[DFT (LDA)] BaNbS3 (No. 194): cell volume per atom = 21.7 A^3/atom